DFT results

Task: estimate the sX-LDA result for a (100) film of Al2 As1 In1 P2 (about 8 Å thick (on the ordered crystal's own axes), with Sb for the outermost As).
Answer: electron affinity 4.30 eV

Q: What does rVV10 give for a sheet of monoclinic zirconium trisulfide (P21/m, #11) (2 layers)?
A: The electron affinity is 4.97 eV.

Task: estimate the MS-B86bl result for a (110)-oriented monoclinic Se4 Sn3 surface (C2/m, #12) (7.6 Å film).
Answer: electron affinity 4.37 eV

Q: What does HSE06 give for a (100)-oriented monoclinic ordered PbSnSe0.5Te1.5 surface (C2/m, #12) (21.8 Å film)?
A: The electron affinity is 4.26 eV.

Task: estimate the PBEsol result for the (100) surface of Ta2VO6 (P42/mnm) (4.8 Å film) (remark: not the ground state).
Answer: electron affinity 4.54 eV

Q: What does TASK give for a (100)-oriented monoclinic B2 Ba2 Co1 O6 surface (C2/m, #12) (12.5 Å film) (remark: not the ground state)?
A: The electron affinity is 1.35 eV.

Q: What does HSE06 give for the (100) surface of BaAl2S4 (I422) (7.7 Å film)?
A: The electron affinity is 2.52 eV.

Task: estimate the HSE06 result for a (0001)-oriented trigonal Bi1 Cs1 Na2 surface (P-3m1, #164) (11.4 Å film).
Answer: electron affinity 1.25 eV

Task: estimate the r2SCAN result for a (11-20)-oriented trigonal ordered In0.25Ga0.5Al0.25P surface (P3m1, #156) (9.8 Å film).
Answer: electron affinity 3.82 eV

Task: estimate the HSE06 result for a (100)-oriented tetragonal As2 Ga2 In1 Sb1 surface (I-4m2, #119) (4.2 Å film).
Answer: electron affinity 3.80 eV

Q: What does HSEsol give for a (11-20)-oriented rhombohedral Be1 K4 P2 surface (R-3m, #166) (8.3 Å film)?
A: The electron affinity is 2.09 eV.

Q: What does LDA give for a (100)-oriented tetragonal Ca1 Cu2 Ge1 Se4 surface (I-42m, #121) (12.2 Å film)?
A: The electron affinity is 3.96 eV.

Task: estimate the rSCAN result for a sheet of SnSe2.
Answer: electron affinity 5.30 eV

Task: estimate the r²SCAN+rVV10 result for a sheet of monoclinic Mo3 Re1 S10 Ta1 (Cm, #8) (1 layer).
Answer: electron affinity 4.80 eV

Q: What does r²SCAN+rVV10 give for a (001)-oriented orthorhombic lithium peroxide surface (Pnma, #62) (15.4 Å film)?
A: The electron affinity is 2.07 eV.

Q: What does PBEsol give for the (010) surface of BaSI (C2/m) (12.7 Å film)?
A: The electron affinity is 3.01 eV.

Task: estimate the HSE06 result for a (100)-oriented orthorhombic As1 Ba2 Bi1 Hg1 surface (Cmc21, #36) (7.2 Å film).
Answer: electron affinity 2.56 eV

Task: estimate the HSE06 result for a sheet of ordered W0.2Mo0.8S0.8Se1.2 (remark: doubtful).
Answer: electron affinity 3.97 eV

Task: estimate the PBEsol+SOC result for a sheet of Cl6 Cr1 Ti1.
Answer: electron affinity 5.08 eV

Task: estimate the MS-PBEl result for a (311)-oriented cubic Ag3 Te1 surface (Pm-3m, #221) (7.7 Å film).
Answer: electron affinity 4.80 eV

Q: What does HSE06 give for a (100)-oriented orthorhombic K2 O4 P1 Tl1 surface (Imm2, #44) (14.2 Å film)?
A: The electron affinity is 2.32 eV.

Task: estimate the PBEsol result for the (11-20) surface of CsFeGaF6 (P312) (5.4 Å film).
Answer: electron affinity 2.68 eV

Q: What does r2SCAN give for a (11-20)-oriented 2H-YCuO2 surface (7.0 Å film)?
A: The electron affinity is 1.67 eV.

Q: What does optB88-vdW give for the (010) surface of BaWN3 (C2/m) (7.7 Å film)?
A: The electron affinity is 2.14 eV.

Q: What does PBEsol give for a (010)-oriented orthorhombic ordered AlP0.2As0.2Sb0.6 surface (Imm2, #44) (4.2 Å film)?
A: The electron affinity is 3.89 eV.

Task: estimate the TASK result for a (001)-oriented tetragonal Ge1 O6 Ti2 surface (P42/mnm, #136) (13.2 Å film).
Answer: electron affinity 3.71 eV

Task: estimate the HSE06 result for a (101)-oriented tetragonal Br4 Cl2 Mn1 Tl2 surface (I4/mmm, #139) (22.8 Å film).
Answer: electron affinity 6.09 eV

Q: What does r²SCAN+rVV10 give for the (110) surface of BeCdO2 (I-42d) (9.8 Å film)?
A: The electron affinity is 3.97 eV.

Task: estimate the GAM result for a (010)-oriented orthorhombic silver gallium sulfide surface (11.9 Å film).
Answer: electron affinity 4.05 eV

Q: What does PBEsol give for a (100)-oriented monoclinic ordered Cs0.5Rb0.5BiS2 surface (C2, #5) (15.7 Å film)?
A: The electron affinity is 2.85 eV.

Q: What does r2SCAN give for a (100)-oriented tetragonal Ag1 B1 O4 Zn2 surface (I-42m, #121) (11.8 Å film)?
A: The electron affinity is 5.58 eV.

Task: estimate the optPBE-vdW result for a sheet of monoclinic Hf4 Se9 Sn1 Te1 (Cm, #8) (2 layers).
Answer: electron affinity 5.48 eV